[r2SCAN+rVV10] bare C54-phase TiSi2(001), surface Si atom (bonded to 4 Ti and 2 Si, and to C of the adsorbate; level with the adsorbate-free surface's top heavy atom; one of 2 alike) beside reacted CF2 (split into CF (on Si and Ti) and F (on Ti)), 0.64 nm⁻² coverage (remark: the thin slab distorts; the surface is metastable, as it has a lower form; other products may be lower): d_min(Si–Ti) = 2.54 angstrom, longest Si–Ti bond length = 2.83 angstrom, length of the Si–Si bond = 2.60 angstrom, length of the Si-C bond to the adsorbed species = 1.86 angstrom